## IrLaMgGe2 (I-4m2, no. 119)
HSE03 results
remark: without LO-TO splitting
highest optical phonon frequency at Γ: 314 cm⁻¹

## B2 CuPd (Pm-3m, no. 221), at 16 GPa
PET-OMAD-S (machine-learned potential) results
remark: without LO-TO splitting
highest optical phonon frequency at Γ: 264 cm⁻¹